Computed values

* Ce6PSe3S2 (space group C2/m): DFT (r2SCAN) average atomic basin volume of cerium from Bader analysis 22.2 Å³, average atomic basin volume of phosphorus from Bader analysis 30.5 Å³, average atomic basin volume of selenium from Bader analysis 32.3 Å³, average atomic basin volume of sulfur from Bader analysis 27.8 Å³
* HgS (space group Pmmn): r2SCAN+rVV10 average atomic basin volume of mercury from Bader analysis 24.4 Å³, average atomic basin volume of sulfur from Bader analysis 25.9 Å³
* C11H11N3S2 (space group P-1): r2SCAN+rVV10 average atomic basin volume of carbon from Bader analysis 10.1 Å³, average atomic basin volume of hydrogen from Bader analysis 5.9 Å³, average atomic basin volume of nitrogen from Bader analysis 13.7 Å³, average atomic basin volume of sulfur from Bader analysis 28.0 Å³
* GaTaO4 (space group C2/m): DFT (r2SCAN) average atomic basin volume of gallium from Bader analysis 7.5 Å³, average atomic basin volume of tantalum from Bader analysis 9.7 Å³, average atomic basin volume of oxygen from Bader analysis 14.2 Å³
* Mg2Pd4Pt2P (space group I4/mmm): DFT (r2SCAN) average atomic basin volume of magnesium from Bader analysis 6.0 Å³, average atomic basin volume of palladium from Bader analysis 19.1 Å³, average atomic basin volume of platinum from Bader analysis 22.8 Å³, average atomic basin volume of phosphorus from Bader analysis 10.0 Å³
* TiRhIn (space group P-62m): DFT (r2SCAN) average atomic basin volume of titanium from Bader analysis 11.1 Å³, average atomic basin volume of rhodium from Bader analysis 21.1 Å³, average atomic basin volume of indium from Bader analysis 18.4 Å³
* K2CaNpF8 (space group I-4m2): r2SCAN+U average atomic basin volume of potassium from Bader analysis 17.4 Å³, average atomic basin volume of calcium from Bader analysis 12.2 Å³, average atomic basin volume of neptunium from Bader analysis 15.8 Å³, average atomic basin volume of fluorine from Bader analysis 15.0 Å³
* LaScCo10 (space group Pmmm): DFT (r2SCAN) average atomic basin volume of lanthanum from Bader analysis 19.9 Å³, average atomic basin volume of scandium from Bader analysis 10.7 Å³, average atomic basin volume of cobalt from Bader analysis 13.6 Å³
* AgInS2 (space group R-3m): DFT (r2SCAN) average atomic basin volume of silver from Bader analysis 18.5 Å³, average atomic basin volume of indium from Bader analysis 15.1 Å³, average atomic basin volume of sulfur from Bader analysis 23.1 Å³
* YMgRhSi2 (space group C2/m): DFT (r2SCAN) average atomic basin volume of yttrium from Bader analysis 15.2 Å³, average atomic basin volume of magnesium from Bader analysis 7.1 Å³, average atomic basin volume of rhodium from Bader analysis 22.1 Å³, average atomic basin volume of silicon from Bader analysis 23.8 Å³
* Ca2PtGeSi2 (space group Fmmm): DFT (r2SCAN) average atomic basin volume of calcium from Bader analysis 13.9 Å³, average atomic basin volume of platinum from Bader analysis 30.7 Å³, average atomic basin volume of germanium from Bader analysis 25.1 Å³, average atomic basin volume of silicon from Bader analysis 21.8 Å³
* La12Ni5Al (space group Immm): DFT (r2SCAN) average atomic basin volume of lanthanum from Bader analysis 29.5 Å³, average atomic basin volume of nickel from Bader analysis 23.9 Å³, average atomic basin volume of aluminum from Bader analysis 42.1 Å³
* TaGeSi (space group P4/nmm): DFT (r2SCAN) average atomic basin volume of tantalum from Bader analysis 14.8 Å³, average atomic basin volume of germanium from Bader analysis 18.2 Å³, average atomic basin volume of silicon from Bader analysis 15.2 Å³
* Ca9Sb3N2 (space group P-3m1): r2SCAN+rVV10 average atomic basin volume of calcium from Bader analysis 15.3 Å³, average atomic basin volume of antimony from Bader analysis 53.1 Å³, average atomic basin volume of nitrogen from Bader analysis 19.1 Å³
* OsOCl2 (space group Immm): r2SCAN+rVV10 average atomic basin volume of osmium from Bader analysis 13.3 Å³, average atomic basin volume of oxygen from Bader analysis 12.4 Å³, average atomic basin volume of chlorine from Bader analysis 23.6 Å³
* In3GaO6 (space group R-3): DFT (r2SCAN) average atomic basin volume of indium from Bader analysis 12.2 Å³, average atomic basin volume of gallium from Bader analysis 7.0 Å³, average atomic basin volume of oxygen from Bader analysis 13.1 Å³
* YPdZn4 (space group Cmcm): DFT (r2SCAN) average atomic basin volume of yttrium from Bader analysis 15.9 Å³, average atomic basin volume of palladium from Bader analysis 20.5 Å³, average atomic basin volume of zinc from Bader analysis 16.9 Å³
* Fr3LiPb4 (space group Cmcm): DFT (r2SCAN) average atomic basin volume of francium from Bader analysis 48.9 Å³, average atomic basin volume of lithium from Bader analysis 4.8 Å³, average atomic basin volume of lead from Bader analysis 51.7 Å³
* Ni3MnCr2(PO4)6 (space group R3): r2SCAN+U average atomic basin volume of nickel from Bader analysis 8.2 Å³, average atomic basin volume of manganese from Bader analysis 6.7 Å³, average atomic basin volume of chromium from Bader analysis 8.5 Å³, average atomic basin volume of phosphorus from Bader analysis 2.8 Å³, average atomic basin volume of oxygen from Bader analysis 14.3 Å³
* RhBi3 (space group Pnma): r2SCAN+rVV10 average atomic basin volume of rhodium from Bader analysis 18.5 Å³, average atomic basin volume of bismuth from Bader analysis 29.8 Å³
* LiMn2(PO4)3 (space group P-1): r2SCAN+U average atomic basin volume of lithium from Bader analysis 3.2 Å³, average atomic basin volume of manganese from Bader analysis 6.5 Å³, average atomic basin volume of phosphorus from Bader analysis 2.8 Å³, average atomic basin volume of oxygen from Bader analysis 14.6 Å³
* Sc(TeO3)F (space group Pnna): DFT (r2SCAN) average atomic basin volume of scandium from Bader analysis 8.4 Å³, average atomic basin volume of tellurium from Bader analysis 18.8 Å³, average atomic basin volume of oxygen from Bader analysis 15.0 Å³, average atomic basin volume of fluorine from Bader analysis 16.4 Å³
* C11H13Br2N3Ni (space group P-1): r2SCAN+rVV10 average atomic basin volume of nitrogen from Bader analysis 11.3 Å³, average atomic basin volume of hydrogen from Bader analysis 6.3 Å³, average atomic basin volume of nickel from Bader analysis 11.5 Å³, average atomic basin volume of carbon from Bader analysis 10.0 Å³, average atomic basin volume of bromine from Bader analysis 36.3 Å³
* CaLa3Pt8 (space group R3m): DFT (r2SCAN) average atomic basin volume of calcium from Bader analysis 12.7 Å³, average atomic basin volume of lanthanum from Bader analysis 19.7 Å³, average atomic basin volume of platinum from Bader analysis 20.5 Å³
* Cs4WF10 (space group I4): DFT (r2SCAN) average atomic basin volume of cesium from Bader analysis 37.3 Å³, average atomic basin volume of tungsten from Bader analysis 7.7 Å³, average atomic basin volume of fluorine from Bader analysis 15.8 Å³
* Bi17W3O34 (space group P1): r2SCAN+U average atomic basin volume of bismuth from Bader analysis 20.6 Å³, average atomic basin volume of tungsten from Bader analysis 9.7 Å³, average atomic basin volume of oxygen from Bader analysis 14.5 Å³
* LiMnHP2O7 (space group P-1): r2SCAN+U average atomic basin volume of lithium from Bader analysis 3.9 Å³, average atomic basin volume of manganese from Bader analysis 10.1 Å³, average atomic basin volume of hydrogen from Bader analysis 1.2 Å³, average atomic basin volume of phosphorus from Bader analysis 2.8 Å³, average atomic basin volume of oxygen from Bader analysis 15.3 Å³
* Li2CeCoH8 (space group P-3m1): DFT (r2SCAN) average atomic basin volume of lithium from Bader analysis 3.2 Å³, average atomic basin volume of cerium from Bader analysis 19.9 Å³, average atomic basin volume of cobalt from Bader analysis 10.9 Å³, average atomic basin volume of hydrogen from Bader analysis 7.9 Å³
* TiSnSe3 (space group P2_1/m): r2SCAN+rVV10 average atomic basin volume of titanium from Bader analysis 10.2 Å³, average atomic basin volume of tin from Bader analysis 21.8 Å³, average atomic basin volume of selenium from Bader analysis 30.1 Å³
* CaBi4 (space group C2/c): r2SCAN+rVV10 average atomic basin volume of calcium from Bader analysis 16.0 Å³, average atomic basin volume of bismuth from Bader analysis 35.8 Å³
* Mg3BeAl8O16 (space group P6_3mc): DFT (r2SCAN) average atomic basin volume of magnesium from Bader analysis 4.9 Å³, average atomic basin volume of beryllium from Bader analysis 1.4 Å³, average atomic basin volume of aluminum from Bader analysis 3.2 Å³, average atomic basin volume of oxygen from Bader analysis 13.3 Å³
* TlAg4F7 (space group P-1): DFT (r2SCAN) average atomic basin volume of thallium from Bader analysis 14.9 Å³, average atomic basin volume of silver from Bader analysis 18.8 Å³, average atomic basin volume of fluorine from Bader analysis 13.5 Å³